Calculated properties

At the r2SCAN level, a neutral Te vacancy in Ag2CuTaTe4 in P-42m shows a change in net magnetic moment per vacancy of 0.00 μ_B.